DFT results

## PdGeTe3 [C2/m]
r²SCAN+rVV10 results
occupation n_4d per Pd atom: 9.2
VBM-referenced center of mass of the occupied Pd 4d partial DOS: -2.88 eV
occupation n_4s per Ge atom: 1.4
VBM-referenced center of mass of the occupied Ge 4s partial DOS: -9.57 eV
occupation n_4p per Ge atom: 2.5
occupation n_5s per Te atom: 1.8

## Y2HfAs3 [I4/mmm, #139]
r²SCAN results
occupation n_4d per Y atom: 2.1
occupation n_5d per Hf atom: 2.8
occupation n_4s per As atom: 1.5
centre of gravity of the occupied As 4s states with respect to the Fermi energy: -11.41 eV
occupation n_4p per As atom: 3.9
centre of gravity of the occupied As 4p states with respect to the Fermi energy: -3.37 eV

## HfZrRh2Sb2 [R3m]
r²SCAN results
occupation n_5d per Hf atom: 2.9
VBM-referenced center of mass of the occupied Hf 5d partial DOS: -2.37 eV
occupation n_4d per Zr atom: 3.0
VBM-referenced center of mass of the occupied Zr 4d partial DOS: -2.21 eV
occupation n_4d per Rh atom: 8.4
VBM-referenced center of mass of the occupied Rh 4d partial DOS: -2.84 eV

## La5Ir3Ga2 [I213]
r²SCAN results
occupation n_5d per La atom: 2.2
centre of gravity of the occupied La 5d states with respect to the Fermi energy: -2.36 eV
occupation n_4f per La atom: 0.2
centre of gravity of the occupied La 4f states with respect to the Fermi energy: -1.97 eV
occupation n_5d per Ir atom: 7.9
centre of gravity of the occupied Ir 5d states with respect to the Fermi energy: -2.81 eV

## La2Au6Sn [P-3m1, #164]
r²SCAN results
occupation n_5d per La atom: 2.1
centre of gravity of the occupied La 5d states with respect to the Fermi energy: -3.08 eV
occupation n_4f per La atom: 0.2
centre of gravity of the occupied La 4f states with respect to the Fermi energy: -2.51 eV
occupation n_5d per Au atom: 9.6
centre of gravity of the occupied Au 5d states with respect to the Fermi energy: -4.72 eV

## NiPd4Zn5 [P4/mmm, #123]
r²SCAN results
occupation n_3d per Ni atom: 9.1
centre of gravity of the occupied Ni 3d states with respect to the Fermi energy: -1.70 eV
occupation n_4d per Pd atom: 9.6
centre of gravity of the occupied Pd 4d states with respect to the Fermi energy: -3.45 eV
occupation n_3d per Zn atom: 10
centre of gravity of the occupied Zn 3d states with respect to the Fermi energy: -7.53 eV

## Y(SeO4)Cl [C2/m]
r²SCAN results
occupation n_2p per O atom: 4.9
VBM-referenced center of mass of the occupied O 2p partial DOS: -3.46 eV

## La4RhPd2 [Cm, #8]
r²SCAN results
occupation n_4d per Pd atom: 9.2
centre of gravity of the occupied Pd 4d states with respect to the Fermi energy: -3.53 eV